Computed values

| Compound | Space group | System | Theory | Remark | Formation energy [eV] |
|---|---|---|---|---|---|
| AsPd5Pt | P4/mmm, No. 123 | neutral As antisite on the Pd site (12-fold site), supercell size: 28 atoms, reference: pure elements | SCAN+rVV10 | doubtful: it includes the strain energy of another functional's geometry | -0.10 |